Relaxed structures from a DFT study of Al(acac)I adsorbed on Al-terminated Ni2Al3(10-11)

They can include metastable forms and reference structures, such as a clean host or a free molecule. Learned potentials proposed many of the starting structures, and made any amorphous part.

A slab (Al61C5H7INi30O2), relaxed in rev-vdW-DF2 with the first 50 atoms held:
106
Lattice="11.7163 0 0 -5.5533 10.3166 0 0 0 27.5" pbc="T T F"
Al 5.361 1.13 6
Al 1.908 3.193 6
Al -1.546 5.256 6
Al 6.716 7.32 6
Al 3.262 9.383 6
Al 2.685 0.572 6.108
Al 8.154 1.882 6.054
Al -0.769 2.635 6.108
Al 4.7 3.946 6.054
Al 7.493 4.698 6.108
Al 1.246 6.009 6.054
Al 4.039 6.762 6.108
Al -2.208 8.072 6.054
Al 0.585 8.825 6.108
Al 6.055 10.136 6.054
Ni 9.837 0.777 7.418
Ni 6.383 2.841 7.418
Ni 2.929 4.904 7.418
Ni -0.524 6.967 7.418
Ni -3.978 9.031 7.418
Ni 7.162 0.221 7.528
Ni 3.708 2.284 7.528
Ni 0.254 4.348 7.528
Ni -3.2 6.411 7.528
Ni 5.063 8.474 7.528
Al 2.598 0.427 8.839
Al -0.856 2.49 8.839
Al 7.407 4.553 8.839
Al 3.953 6.617 8.839
Al 0.499 8.68 8.839
Al 5.391 1.179 8.892
Al 8.184 1.932 8.946
Al 1.937 3.243 8.892
Al 4.73 3.995 8.946
Al -1.517 5.306 8.892
Al 1.276 6.059 8.946
Al 6.746 7.369 8.892
Al -2.178 8.122 8.946
Al 3.292 9.433 8.892
Al 6.085 10.185 8.946
Ni 7.074 0.074 10.257
Ni 3.62 2.138 10.257
Ni 0.166 4.201 10.257
Ni -3.287 6.264 10.257
Ni 4.975 8.328 10.257
Ni 0.945 1.582 10.366
Ni 9.207 3.645 10.366
Ni 5.753 5.708 10.366
Ni 2.299 7.771 10.366
Ni -1.155 9.835 10.366
Al 8.118 1.799 11.615
Al 4.651 3.862 11.648
Al 5.442 1.219 11.74
Al -0.845 2.51 11.701
Al 1.964 3.31 11.723
Al 7.428 4.58 11.694
Al 1.187 5.918 11.694
Al 3.96 6.647 11.723
Al -2.257 7.999 11.652
Al 0.498 8.692 11.721
Al 6.006 10.038 11.652
Al 2.641 0.475 11.767
Al -1.499 5.371 11.75
Al 6.777 7.41 11.76
Al 3.306 9.465 11.754
Ni 9.865 0.828 13.223
Ni 0.849 1.419 13.151
Ni 6.459 2.943 13.213
Ni 9.092 3.44 13.199
Ni 5.661 5.558 13.168
Ni 2.178 7.576 13.232
Ni 2.982 4.98 13.25
Ni -0.448 7.03 13.289
Ni -3.947 9.101 13.271
Ni -1.287 9.642 13.262
Al 7.911 1.511 14.345
Al 5.206 1.219 14.397
Al 2.082 3.09 14.392
Al 4.642 3.786 14.44
Al 7.559 4.804 14.434
Al -1.516 5.212 14.433
Al -2.385 7.747 14.414
Al 3.316 9.315 14.444
Al -0.804 2.573 14.464
Al 4.044 6.752 14.518
Al 6.647 7.347 14.46
Al 0.642 8.961 14.466
Al 5.936 9.98 14.49
Al 1.14 5.746 14.603
Al 2.597 0.477 14.654
O -0.663 2.545 16.348
O 1.973 2.804 16.26
C 2.111 1.348 16.548
Al 0.586 3.962 16.624
C -0.422 1.291 16.941
H 9.214 0.739 17.001
C 0.832 0.763 16.994
H 4.148 1.615 17.229
H -4.632 10.124 17.522
C 3.201 1.197 17.601
C 10.102 0.755 17.657
H 3.366 0.133 17.835
H 4.727 10.057 18.035
H 9.867 1.419 18.506
H 2.93 1.725 18.532
I 0.356 4.631 19.052

A slab (Al61C5H7INi30O2), relaxed in rev-vdW-DF2 with the first 50 atoms held:
106
Lattice="11.7163 0 0 -5.5533 10.3166 0 0 0 27.5" pbc="T T F"
Al 5.361 1.13 6
Al 1.908 3.193 6
Al -1.546 5.256 6
Al 6.716 7.32 6
Al 3.262 9.383 6
Al 2.685 0.572 6.108
Al 8.154 1.882 6.054
Al -0.769 2.635 6.108
Al 4.7 3.946 6.054
Al 7.493 4.698 6.108
Al 1.246 6.009 6.054
Al 4.039 6.762 6.108
Al -2.208 8.072 6.054
Al 0.585 8.825 6.108
Al 6.055 10.136 6.054
Ni 9.837 0.777 7.418
Ni 6.383 2.841 7.418
Ni 2.929 4.904 7.418
Ni -0.524 6.967 7.418
Ni -3.978 9.031 7.418
Ni 7.162 0.221 7.528
Ni 3.708 2.284 7.528
Ni 0.254 4.348 7.528
Ni -3.2 6.411 7.528
Ni 5.063 8.474 7.528
Al 2.598 0.427 8.839
Al -0.856 2.49 8.839
Al 7.407 4.553 8.839
Al 3.953 6.617 8.839
Al 0.499 8.68 8.839
Al 5.391 1.179 8.892
Al 8.184 1.932 8.946
Al 1.937 3.243 8.892
Al 4.73 3.995 8.946
Al -1.517 5.306 8.892
Al 1.276 6.059 8.946
Al 6.746 7.369 8.892
Al -2.178 8.122 8.946
Al 3.292 9.433 8.892
Al 6.085 10.185 8.946
Ni 7.074 0.074 10.257
Ni 3.62 2.138 10.257
Ni 0.166 4.201 10.257
Ni -3.287 6.264 10.257
Ni 4.975 8.328 10.257
Ni 0.945 1.582 10.366
Ni 9.207 3.645 10.366
Ni 5.753 5.708 10.366
Ni 2.299 7.771 10.366
Ni -1.155 9.835 10.366
Al 8.116 1.808 11.623
Al 4.639 3.883 11.625
Al -2.24 7.985 11.646
Al 5.995 10.048 11.65
Al 2.62 0.441 11.709
Al 5.411 1.244 11.737
Al -0.838 2.521 11.728
Al 1.97 3.279 11.731
Al 7.415 4.585 11.7
Al 1.19 5.914 11.677
Al 0.508 8.703 11.73
Al -1.497 5.351 11.768
Al 3.983 6.665 11.757
Al 6.789 7.408 11.76
Al 3.304 9.472 11.81
Ni 0.842 1.389 13.174
Ni 6.429 2.966 13.218
Ni 9.092 3.461 13.198
Ni 2.948 4.969 13.206
Ni 5.623 5.53 13.229
Ni 2.203 7.609 13.161
Ni -1.264 9.63 13.241
Ni 9.889 0.854 13.279
Ni -0.448 7.026 13.302
Ni -3.916 9.109 13.251
Al 7.947 1.569 14.339
Al 5.36 1.133 14.406
Al 1.849 3.192 14.395
Al 4.502 3.656 14.369
Al 7.564 4.825 14.434
Al 6.611 7.351 14.444
Al -2.401 7.732 14.41
Al 5.927 9.902 14.44
Al 2.726 0.644 14.46
Al -0.754 2.642 14.499
Al -1.467 5.189 14.456
Al 0.613 8.849 14.533
Al 1.202 5.835 14.601
Al 3.962 6.674 14.641
Al 3.32 9.323 14.603
O 1.025 8.852 16.327
O 1.704 6.088 16.356
C 3.194 6.562 16.569
C 2.573 9.114 16.55
H 7.662 0.879 16.988
H 3.752 4.502 16.993
C 2.994 7.87 17.325
C 8.202 0.026 17.433
C 3.83 5.504 17.447
Al 1.058 7.406 17.439
H 9.255 0.318 17.573
H 4.897 5.736 17.595
H 3.771 8.066 18.072
H 3.345 5.454 18.441
I -1.206 6.916 18.436
H 2.207 10.154 18.43

A slab (Al61C5H7INi30O2), relaxed in rev-vdW-DF2 with the first 50 atoms held:
106
Lattice="11.7163 0 0 -5.5533 10.3166 0 0 0 27.5" pbc="T T F"
Al 5.361 1.13 6
Al 1.908 3.193 6
Al -1.546 5.256 6
Al 6.716 7.32 6
Al 3.262 9.383 6
Al 2.685 0.572 6.108
Al 8.154 1.882 6.054
Al -0.769 2.635 6.108
Al 4.7 3.946 6.054
Al 7.493 4.698 6.108
Al 1.246 6.009 6.054
Al 4.039 6.762 6.108
Al -2.208 8.072 6.054
Al 0.585 8.825 6.108
Al 6.055 10.136 6.054
Ni 9.837 0.777 7.418
Ni 6.383 2.841 7.418
Ni 2.929 4.904 7.418
Ni -0.524 6.967 7.418
Ni -3.978 9.031 7.418
Ni 7.162 0.221 7.528
Ni 3.708 2.284 7.528
Ni 0.254 4.348 7.528
Ni -3.2 6.411 7.528
Ni 5.063 8.474 7.528
Al 2.598 0.427 8.839
Al -0.856 2.49 8.839
Al 7.407 4.553 8.839
Al 3.953 6.617 8.839
Al 0.499 8.68 8.839
Al 5.391 1.179 8.892
Al 8.184 1.932 8.946
Al 1.937 3.243 8.892
Al 4.73 3.995 8.946
Al -1.517 5.306 8.892
Al 1.276 6.059 8.946
Al 6.746 7.369 8.892
Al -2.178 8.122 8.946
Al 3.292 9.433 8.892
Al 6.085 10.185 8.946
Ni 7.074 0.074 10.257
Ni 3.62 2.138 10.257
Ni 0.166 4.201 10.257
Ni -3.287 6.264 10.257
Ni 4.975 8.328 10.257
Ni 0.945 1.582 10.366
Ni 9.207 3.645 10.366
Ni 5.753 5.708 10.366
Ni 2.299 7.771 10.366
Ni -1.155 9.835 10.366
Al -2.253 7.991 11.641
Al 6.022 10.068 11.623
Al 2.615 0.441 11.707
Al 8.087 1.789 11.662
Al -0.834 2.511 11.7
Al 4.657 3.867 11.658
Al 7.411 4.61 11.742
Al -1.495 5.356 11.72
Al 1.193 5.928 11.666
Al 3.948 6.597 11.729
Al 6.774 7.424 11.745
Al 3.347 9.487 11.715
Al 5.396 1.221 11.765
Al 1.972 3.289 11.796
Al 0.543 8.742 11.767
Ni 9.085 3.494 13.116
Ni 9.89 0.904 13.244
Ni 0.814 1.357 13.235
Ni 6.441 2.883 13.242
Ni -0.512 7.041 13.183
Ni 2.195 7.596 13.164
Ni -1.216 9.636 13.22
Ni 5.615 5.51 13.26
Ni -3.914 9.14 13.254
Ni 2.993 5.017 13.543
Al 3.021 9.543 14.345
Al 5.751 9.671 14.309
Al 2.849 0.716 14.416
Al 5.605 0.921 14.438
Al -0.75 2.795 14.433
Al 4.518 3.435 14.41
Al -1.736 5.308 14.381
Al 4.227 7.143 14.407
Al 6.884 7.222 14.414
Al -2.313 7.899 14.43
Al 8.117 1.802 14.522
Al 1.83 3.128 14.479
Al 7.442 4.64 14.547
Al 0.883 5.711 14.455
Al 0.555 8.568 14.738
Al 2.933 5.33 16.072
O 1.306 6.162 16.234
O 3.933 6.846 16.278
C 1 7.579 16.591
H -1.045 7.052 17.103
C 3.495 7.919 17.077
C 2.185 8.238 17.181
H 5.42 8.873 17.152
C -0.171 7.541 17.564
H -0.462 8.564 17.849
C 4.609 8.56 17.833
H 1.959 9.1 17.817
I 3.782 3.78 17.913
H 4.255 9.436 18.392
H 0.085 6.98 18.479
H 5.049 7.837 18.539

A slab (Al61C5H7INi30O2), relaxed in rev-vdW-DF2 with the first 50 atoms held:
106
Lattice="11.7163 0 0 -5.5533 10.3166 0 0 0 27.5" pbc="T T F"
Al 5.361 1.13 6
Al 1.908 3.193 6
Al -1.546 5.256 6
Al 6.716 7.32 6
Al 3.262 9.383 6
Al 2.685 0.572 6.108
Al 8.154 1.882 6.054
Al -0.769 2.635 6.108
Al 4.7 3.946 6.054
Al 7.493 4.698 6.108
Al 1.246 6.009 6.054
Al 4.039 6.762 6.108
Al -2.208 8.072 6.054
Al 0.585 8.825 6.108
Al 6.055 10.136 6.054
Ni 9.837 0.777 7.418
Ni 6.383 2.841 7.418
Ni 2.929 4.904 7.418
Ni -0.524 6.967 7.418
Ni -3.978 9.031 7.418
Ni 7.162 0.221 7.528
Ni 3.708 2.284 7.528
Ni 0.254 4.348 7.528
Ni -3.2 6.411 7.528
Ni 5.063 8.474 7.528
Al 2.598 0.427 8.839
Al -0.856 2.49 8.839
Al 7.407 4.553 8.839
Al 3.953 6.617 8.839
Al 0.499 8.68 8.839
Al 5.391 1.179 8.892
Al 8.184 1.932 8.946
Al 1.937 3.243 8.892
Al 4.73 3.995 8.946
Al -1.517 5.306 8.892
Al 1.276 6.059 8.946
Al 6.746 7.369 8.892
Al -2.178 8.122 8.946
Al 3.292 9.433 8.892
Al 6.085 10.185 8.946
Ni 7.074 0.074 10.257
Ni 3.62 2.138 10.257
Ni 0.166 4.201 10.257
Ni -3.287 6.264 10.257
Ni 4.975 8.328 10.257
Ni 0.945 1.582 10.366
Ni 9.207 3.645 10.366
Ni 5.753 5.708 10.366
Ni 2.299 7.771 10.366
Ni -1.155 9.835 10.366
Al 4.661 3.866 11.643
Al 1.177 5.938 11.641
Al -2.246 7.981 11.648
Al 2.611 0.426 11.696
Al 8.098 1.778 11.68
Al -0.857 2.481 11.675
Al 1.977 3.299 11.723
Al 7.406 4.555 11.685
Al 3.97 6.663 11.714
Al 0.514 8.708 11.734
Al 3.317 9.483 11.734
Al 5.984 10.029 11.712
Al 5.409 1.23 11.761
Al 6.788 7.414 11.771
Al -1.508 5.325 11.851
Ni 0.879 1.415 13.131
Ni 9.88 0.871 13.224
Ni 9.115 3.473 13.151
Ni 3.017 5.001 13.229
Ni 5.634 5.566 13.182
Ni 2.172 7.576 13.205
Ni -1.257 9.635 13.201
Ni 6.482 2.918 13.292
Ni -0.502 7.035 13.324
Ni -3.975 9.165 13.319
Al 2.769 0.649 14.437
Al 5.448 1.076 14.44
Al -0.644 2.692 14.406
Al 1.991 3.171 14.377
Al 4.596 3.686 14.413
Al 7.545 4.872 14.387
Al 1.064 5.651 14.388
Al -2.458 7.755 14.396
Al 3.261 9.409 14.398
Al 4.019 6.816 14.499
Al 6.561 7.443 14.46
Al 0.618 8.847 14.5
Al 8.124 1.771 14.617
Al -1.583 5.201 14.706
Al 5.947 10.17 14.734
O -0.611 2.305 16.236
O 8.49 2.148 16.44
C 11.216 0.855 16.6
Al 9.79 3.502 16.757
H 1.618 1.057 17.058
C 9.96 0.408 17.244
C 8.734 0.976 17.21
H 6.669 0.412 17.363
C 0.687 0.725 17.548
H 4.499 9.832 17.87
H -4.735 9.99 17.851
C 7.551 0.558 18.011
H 0.546 1.337 18.456
H 2.198 9.941 18.552
H 7.299 1.346 18.74
I -1.994 4.038 19.23

A slab (Al61C5H7INi30O2), relaxed in rev-vdW-DF2 with the first 50 atoms held:
106
Lattice="11.7163 0 0 -5.5533 10.3166 0 0 0 27.5" pbc="T T F"
Al 5.361 1.13 6
Al 1.908 3.193 6
Al -1.546 5.256 6
Al 6.716 7.32 6
Al 3.262 9.383 6
Al 2.685 0.572 6.108
Al 8.154 1.882 6.054
Al -0.769 2.635 6.108
Al 4.7 3.946 6.054
Al 7.493 4.698 6.108
Al 1.246 6.009 6.054
Al 4.039 6.762 6.108
Al -2.208 8.072 6.054
Al 0.585 8.825 6.108
Al 6.055 10.136 6.054
Ni 9.837 0.777 7.418
Ni 6.383 2.841 7.418
Ni 2.929 4.904 7.418
Ni -0.524 6.967 7.418
Ni -3.978 9.031 7.418
Ni 7.162 0.221 7.528
Ni 3.708 2.284 7.528
Ni 0.254 4.348 7.528
Ni -3.2 6.411 7.528
Ni 5.063 8.474 7.528
Al 2.598 0.427 8.839
Al -0.856 2.49 8.839
Al 7.407 4.553 8.839
Al 3.953 6.617 8.839
Al 0.499 8.68 8.839
Al 5.391 1.179 8.892
Al 8.184 1.932 8.946
Al 1.937 3.243 8.892
Al 4.73 3.995 8.946
Al -1.517 5.306 8.892
Al 1.276 6.059 8.946
Al 6.746 7.369 8.892
Al -2.178 8.122 8.946
Al 3.292 9.433 8.892
Al 6.085 10.185 8.946
Ni 7.074 0.074 10.257
Ni 3.62 2.138 10.257
Ni 0.166 4.201 10.257
Ni -3.287 6.264 10.257
Ni 4.975 8.328 10.257
Ni 0.945 1.582 10.366
Ni 9.207 3.645 10.366
Ni 5.753 5.708 10.366
Ni 2.299 7.771 10.366
Ni -1.155 9.835 10.366
Al 8.096 1.784 11.644
Al 4.645 3.883 11.649
Al 6.016 10.058 11.632
Al 2.611 0.443 11.709
Al -0.832 2.52 11.723
Al 7.421 4.589 11.719
Al -1.478 5.373 11.696
Al 1.198 5.917 11.674
Al 3.962 6.632 11.722
Al -2.25 7.98 11.676
Al 0.527 8.727 11.742
Al 5.404 1.24 11.751
Al 1.972 3.283 11.772
Al 6.764 7.433 11.753
Al 3.328 9.455 11.764
Ni -0.457 7.041 13.147
Ni 9.882 0.828 13.247
Ni 0.823 1.387 13.2
Ni 9.079 3.432 13.155
Ni 5.667 5.512 13.239
Ni 2.177 7.6 13.212
Ni -1.253 9.666 13.199
Ni 6.427 2.942 13.257
Ni 2.945 5.026 13.32
Ni -3.877 9.121 13.296
Al -1.467 5.161 14.304
Al 2.75 0.718 14.442
Al 5.398 1.103 14.426
Al 8.009 1.64 14.44
Al 4.478 3.634 14.405
Al 4.141 6.894 14.445
Al 6.862 7.257 14.419
Al 5.863 9.77 14.376
Al -0.799 2.603 14.501
Al 1.757 3.269 14.45
Al 3.173 9.389 14.456
Al 7.566 4.7 14.552
Al 1.105 5.927 14.646
Al -2.208 7.889 14.594
Al 0.518 8.791 14.63
O -1.561 7.662 16.372
C -0.105 8.087 16.505
Al -1.942 5.868 16.658
C 0.824 6.913 16.784
H 1.877 7.228 16.811
H -0.718 9.956 17.419
I 7.469 4.834 17.538
C 0.543 5.814 17.599
C -0.073 9.092 17.646
H 1.449 3.89 17.816
H 2.619 5.254 17.849
H 0.953 9.467 17.792
O -0.69 5.446 17.882
C 1.615 4.928 18.15
H -0.416 8.639 18.593
H 1.546 4.928 19.249
